## dimerized Si(100)-(2×1) surface saturated with one H atom per dimer atom, reaction Si-H* + HfCp(NMe2)3 → Si-Hf(C5H5)(NMe2)2* + HNMe2 (HfCp(NMe2)3 = (cyclopentadienyl)tris(dimethylamido)hafnium), simulation cell cross-section 1.18 nm²
HSE06-D3(BJ)//r²SCAN+rVV10 results
remark: r2SCAN+rVV10 missed its lab check on barriers
activation barrier relative to the adsorbed state: 0.53 eV
ΔE‡ relative to the separated reactants: -0.28 eV

## silanol-terminated SiO2(101) in the α-cristobalite structure, αOH = 4.9 OH/nm² (single silanols only), reaction O-MoCl4* + H2O + H2O → O-MoCl3(OH)* + HCl + H2O (co-reactant's ligand exchange; following O-H* + MoCl5 → O-MoCl4* + HCl; the grafted Mo is bonded to one O of the surface), periodic surface cell, 1.63 nm²
RPBE//r²SCAN+rVV10 results
remark: r2SCAN+rVV10 missed its lab check on barriers; the saddle may be that of another motion
activation energy referenced to an intermediate: 0.78 eV
ΔETS with reactants at infinite separation as reference: 0.29 eV
ΔE‡_rev (referenced to an intermediate): 0.62 eV
overall activation energy, largest rise from any state to a later one, with desorption included: 0.84 eV

## β-Si3N4(0001) with 6.0 NH2 and 6.0 NH per nm², reaction N-H* + AlMe2Cl → N-AlMeCl* + CH4 (first ligand exchange), 1.50 nm² cell
RPBE//r²SCAN+rVV10 results
remark: r2SCAN+rVV10 missed its lab check on barriers
Ea from the adsorbed state: 1.38 eV
ΔETS with reactants at infinite separation as reference: 0.57 eV
reverse barrier height with respect to the products in their adsorbed state: 1.30 eV

## Si0.5Ge0.5(100)(2×1) at 1 ML H coverage (one H on each dimer atom), reaction Ge-H* + aniline → Ge-NHPh* + H2, simulation cell cross-section 1.22 nm²
r²SCAN+rVV10 results
remark: this method missed its lab check on barriers; from a constrained structure, not a true saddle; one random arrangement of the alloy
activation barrier relative to the adsorbed state: 2.04 eV
ΔE‡ relative to the separated reactants: 1.64 eV